Simulation summary

Formula & Space group & Case & Method & Remark & Result \\
\hline
alpha-quartz silica & - & complex of a B-on-Si substitution and a C-on-Si substitution, charge 0, spin 1/2, about C1 symmetry, nucleus: O with 1 Si at 1.66 Å, with the most spin & r2SCAN on HSE06 geometries & in a test radical the isotropic part was over 25% off the all-electron value & isotropic ¹⁷O hyperfine coupling a -91.5 MHz; axial ¹⁷O hyperfine coupling b (A∥ = a + 2b) -134 MHz \\
clean Ru(0001) & - & surface Ru atom (bonded to 9 Ru, and to N and Hf of the adsorbate; 0.2 Å above the adsorbate-free surface's top heavy atom; one of 2 alike) beside intact adsorbed Hf(NEtMe)4, at a coverage of 0.63/nm² & r2SCAN on r2SCAN+rVV10 geometries & - & Bader charge of Ru (ground state) -0.06 e; Bader charge of Ru (with the core hole, counting its charge) -0.31 e \\
amorphous In-Ga-Zn oxide (In:Ga:Zn = 1:1:4) & - & O atom (neighbours Zn at 1.99 Å (which has 4 O), Zn at 2.01 Å (4 O), Zn at 2.11 Å (4 O), In at 2.18 Å (6 O)), defect-free, quenched sample 4 & LAK ΔSCF on r2SCAN geometries & not checked against measurements; a learned potential made the glass & core-level O 1s binding-energy shift (relative to its element's mean in the defect-free film) 0.02 eV \\
gas-phase dissociative electron attachment e⁻ + SnMe3(OiPr) → SnMe3⁻ + OiPr & - & - & B2GP-PLYP-D3(BJ)//ωB97X-D3(BJ) & not checked against measurements & thermochemical threshold energy at 0 K 2.07 eV \\
the gas-phase dissociative ionization e⁻ + SnH2(NCMe) → SnH2 + MeCN⁺ + 2 e⁻ & - & NCMe: acetonitrile & r2SCAN-D4//ωB97X-D3(BJ) & not checked against measurements & thermochemical threshold energy at 0 K 12.36 eV \\
AlCl₃ over fluorinated c-In₂O₃(111) (bixbyite, 3.4 F_br per nm²) & - & associative (non-dissociative) adsorption at 0.56 nm⁻² & RPBE-D3//r2SCAN+rVV10 & not checked against measurements; a bond of the surface opens & adsorption energy (against half a free Al2Cl6 molecule) -1.58 eV \\
electron-impact dissociative attachment of SO₃ gas forming SO₂ and O⁻ & - & - & CCSD(T)//ωB97X-D3(BJ) & not checked against measurements & thermochemical threshold energy at 0 K 2.03 eV \\
Ta & Im-3m & in uniaxial strain normal to (111), lateral lattice held & r²SCAN & - & strain energy (at 1.2% tensile strain) 2.4 meV/atom; strain energy (at 3% tensile strain) 14.6 meV/atom; strain energy (at 6% tensile strain) 55.7 meV/atom; strain energy (at 9% tensile strain) 117.5 meV/atom; strain energy (at 12% tensile strain) 193.8 meV/atom; strain energy (at 15% tensile strain) 278.6 meV/atom \\